DFT results

With DFT (r2SCAN), we obtain for Fe₂AsP (#26) a density of states at the Fermi level of 0.090 per eV per atom.
With r2SCAN+rVV10, we obtain for La8SiSb5 (I-4) a density of states at the Fermi level of 1.08 per eV per atom.
With DFT (r2SCAN), we obtain for Sc₃ZrAu₄ (#166) a density of states at the Fermi level of 0.87 per eV per atom.
Calculations on CaAlGe₂ (#164) with DFT (r2SCAN) yield a density of states at the Fermi level of 0.074 per eV per atom.
With DFT (r2SCAN), we obtain for RhCuZn₂ (#225) a density of states at the Fermi level of 0.39 per eV per atom.
With DFT (r2SCAN), we obtain for Zr₅Al₂Sn (#140) a density of states at the Fermi level of 0.72 per eV per atom.
With DFT (r2SCAN), we obtain for CaAu₄ZnAl₂ (#166) a density of states at the Fermi level of 0.30 per eV per atom.
With r2SCAN+rVV10, we obtain for BaSbBr (#11) a density of states at the Fermi level of 0.005 per eV per atom.
With DFT (r2SCAN), we obtain for LaY₂Cu (#99) a density of states at the Fermi level of 0.87 per eV per atom.
Calculations on BaMg₂GaSi (#107) with DFT (r2SCAN) yield a density of states at the Fermi level of 0.30 per eV per atom.
Calculations on Zr₅Ru₄Al (#123) with DFT (r2SCAN) yield a density of states at the Fermi level of 0.46 per eV per atom.
With DFT (r2SCAN), we obtain for CaSn (#63) a density of states at the Fermi level of 0.41 per eV per atom.
Calculations on Ca2Ni3Cu (R-3m) with DFT (r2SCAN) yield a density of states at the Fermi level of 0.71 per eV per atom.
Calculations on CoNi₂ (#6) with DFT (r2SCAN) yield a density of states at the Fermi level of 1.14 per eV per atom.
With DFT (r2SCAN), we obtain for BaIr₂PdGa₄ (#166) a density of states at the Fermi level of 0.32 per eV per atom.
With DFT (r2SCAN), we obtain for TiPd₁₂Ag₃ (#123) a density of states at the Fermi level of 0.98 per eV per atom.
With DFT (r2SCAN), we obtain for delta′-LiAl₃ a density of states at the Fermi level of 0.30 per eV per atom.
With DFT (r2SCAN), we obtain for Cr₂RuIr₉ (#123) a density of states at the Fermi level of 0.76 per eV per atom.
With DFT (r2SCAN), we obtain for Au₅AlSn₄ (#2) a density of states at the Fermi level of 0.36 per eV per atom.
Calculations on Ti6Pd5Sn (Cmmm) with DFT (r2SCAN) yield a density of states at the Fermi level of 0.86 per eV per atom.
Calculations on Y5PtAu4 (P4/mmm) with DFT (r2SCAN) yield a density of states at the Fermi level of 0.54 per eV per atom.
With DFT (r2SCAN), we obtain for YPd15In4 (P4/mmm) a density of states at the Fermi level of 0.69 per eV per atom.
With DFT (r2SCAN), we obtain for BaAu₂GaSn (#129) a density of states at the Fermi level of 0.46 per eV per atom.
With DFT (r2SCAN), we obtain for TiCu₂Au (#216) a density of states at the Fermi level of 0.79 per eV per atom.
With DFT (r2SCAN), we obtain for Ni2Pt6Al (C2/m) a density of states at the Fermi level of 0.61 per eV per atom.
With DFT (r2SCAN), we obtain for La₂Ni₃P (#69) a density of states at the Fermi level of 0.59 per eV per atom.
Calculations on PaZrBr₅ (#11) with r2SCAN+rVV10 yield a density of states at the Fermi level of 0.084 per eV per atom.
Calculations on C14 CeOs₂ (#194) with DFT (r2SCAN) yield a density of states at the Fermi level of 1.04 per eV per atom.
Calculations on Sr₅Nb₅O₁₆ (#31) with DFT (r2SCAN) yield a density of states at the Fermi level of 0.16 per eV per atom.
Calculations on MnPd₆Au (#123) with DFT (r2SCAN) yield a density of states at the Fermi level of 0.88 per eV per atom.
With DFT (r2SCAN), we obtain for Sc₁₂Co₅In (#71) a density of states at the Fermi level of 0.50 per eV per atom.
With DFT (r2SCAN), we obtain for Ti6Al7 (R-3m) a density of states at the Fermi level of 0.52 per eV per atom.